r2SCAN predicts that NbTiSi (I4/mmm) (on the lattice of ZrTiSi) (remark: without LO-TO splitting) has a highest phonon wavenumber at q = 0 (without LO–TO splitting) of 345 cm⁻¹.